DFT results

crystal	space group	system	theory	remark	result
MgHgTe2	C2/c	-	SCAN+rVV10	-	reciprocal of the direction-averaged inverse hole effective mass 0.550 m_e
K5AgO2Se	No. 123	-	r2SCAN	doubtful	reciprocal of the direction-averaged inverse hole effective mass 2.254 m_e
KNbO3	Pm-3m	at 8 GPa	LAK	doubtful	reciprocal of the direction-averaged inverse hole effective mass 1.533 m_e
Be2Mg5S4Se3	R3m	-	MS1	-	reciprocal of the direction-averaged inverse hole effective mass 0.724 m_e
magnesium hafnate (MgHfO3)	No. 99	-	rSCAN	doubtful	reciprocal of the direction-averaged inverse hole effective mass 1.723 m_e
bismuth diselenide (BiSe2)	No. 2	at 1 GPa	GAM	-	reciprocal of the direction-averaged inverse hole effective mass 0.334 m_e
CSe2	Pnma	-	mBJ	-	reciprocal of the direction-averaged inverse hole effective mass 1.340 m_e
Hf2PtS2Se4	No. 8	+2% uniaxial strain along [001], other dimensions held	rev-vdW-DF2	-	reciprocal of the direction-averaged inverse hole effective mass 0.405 m_e; elastic strain energy 1.025 meV atom⁻¹; σ_uniaxial (tensile > 0) 0.810 GPa
BeZn2SSe2	Imm2	-	r2SCAN	-	reciprocal of the direction-averaged inverse hole effective mass 0.375 m_e
TiSn3O8	No. 71	-	r2SCAN	-	reciprocal of the direction-averaged inverse hole effective mass 1.552 m_e
Sr2OTe	No. 129	at 8 GPa	MGGAC	-	reciprocal of the direction-averaged inverse hole effective mass 0.731 m_e; median energy of optical transitions 7.074 eV
AgCNS	C2/c	+3% uniaxial strain along [100], other dimensions held	r2SCAN	-	reciprocal of the direction-averaged inverse hole effective mass 1.383 m_e; elastic strain energy 1.091 meV atom⁻¹; σ_uniaxial (tensile > 0) 0.903 GPa
K2Ga2As3	No. 14	+2.25% uniaxial strain along [100]	r2SCAN	-	reciprocal of the direction-averaged inverse hole effective mass 0.398 m_e; elastic strain energy 2.834 meV atom⁻¹; σ_uniaxial (tensile > 0) 1.527 GPa
Pb3SnHgSe5	R3m	-	r2SCAN	-	reciprocal of the direction-averaged inverse hole effective mass 0.367 m_e
AsNO	Cc	on the lattice of PNO	WC	-	reciprocal of the direction-averaged inverse hole effective mass 1.558 m_e
Al6Si5	No. 167	at 5 GPa	SCAN	-	reciprocal of the direction-averaged inverse hole effective mass 0.370 m_e
TlMnF3	Pm-3m	-2% uniaxial strain along [001]	LDA+U	doubtful	reciprocal of the direction-averaged inverse hole effective mass 3.139 m_e
Sc3In2N5	No. 71	-	PBEsol	-	reciprocal of the direction-averaged inverse hole effective mass 0.530 m_e
Na2SrSe2	P-3m1	+2% biaxial strain in the (11-20) plane, other dimensions held	PBEsol+D3(BJ)	-	reciprocal of the direction-averaged inverse hole effective mass 0.617 m_e; elastic strain energy 5.124 meV atom⁻¹; average of the two in-plane principal stresses (tension taken as positive) 1.589 GPa
SrPb3Po4	No. 221	-	TASK	doubtful	reciprocal of the direction-averaged inverse hole effective mass 0.164 m_e
Cd4ZnSeTe4	I-4m2	-	PBEsol	-	reciprocal of the direction-averaged inverse hole effective mass 0.142 m_e; polycrystalline shear modulus in the Voigt-Reuss-Hill approximation 15.75 GPa; Hill Young's modulus EH 42.32 GPa; stiffness matrix element C11 70.65 GPa; stiffness matrix element C12 26.09 GPa
La2PbTiO6	No. 146	-	TASK	doubtful	reciprocal of the direction-averaged inverse hole effective mass 1.702 m_e
Ba2AlGeP	No. 11	-	r2SCAN	-	reciprocal of the direction-averaged inverse hole effective mass 0.249 m_e; polycrystalline shear modulus in the Voigt-Reuss-Hill approximation 15.28 GPa; Hill Young's modulus EH 39.38 GPa; Poisson's ratio (Hill) 0.288; speed of sound (longitudinal, polycrystalline) 3.546 km/s
calcium pyroniobate (Ca2Nb2O7)	No. 12	-2% biaxial strain in the (001) plane	PBEsol	doubtful	reciprocal of the direction-averaged inverse hole effective mass 1.740 m_e
Ag4Zn2SiGeSe4Te4	No. 5	-	r2SCAN	-	reciprocal of the direction-averaged inverse hole effective mass 0.248 m_e
trirutile magnesium ditantalate	-	-	r2SCAN	-	reciprocal of the direction-averaged inverse hole effective mass 1.966 m_e
SrLu2HfO6	No. 148	-2% biaxial strain in the (0001) plane	PBEsol	-	reciprocal of the direction-averaged inverse hole effective mass 2.989 m_e; elastic strain energy 12.18 meV atom⁻¹; average of the two in-plane principal stresses (tension taken as positive) -6.501 GPa
Ga3Se2S	No. 156	-1.5% biaxial strain in the (0001) plane	r2SCAN+D3(BJ)	-	reciprocal of the direction-averaged inverse hole effective mass 0.393 m_e; elastic strain energy 4.745 meV atom⁻¹; average of the two in-plane principal stresses (tension taken as positive) -2.115 GPa
CsLiZrF6	No. 163	-	TPSS	-	reciprocal of the direction-averaged inverse hole effective mass 2.276 m_e
C8H18As2O4	No. 12	at 1 GPa	rVV10	doubtful	reciprocal of the direction-averaged inverse hole effective mass 3.184 m_e
NaCuBi2O2S2	No. 115	-	rev-vdW-DF2	-	reciprocal of the direction-averaged inverse hole effective mass 0.884 m_e; median energy of optical transitions 4.073 eV
MgAgCl3	No. 162	-	PBEsol	doubtful	reciprocal of the direction-averaged inverse hole effective mass 1.617 m_e